Simulation summary

compound; symmetry; theory; net spin moment [Bohr magnetons per atom]
In3GaP4; P-43m; HSE06; 0.0
monoclinic La3Sn2I (lanthanum tin iodide); C2/m; PBE; 0.0